Simulation summary

Crystal, Symmetry, Functional, net magnetization [μ_B/atom]
Cu₂WO₆, P1, DFT-r2SCAN, 0.00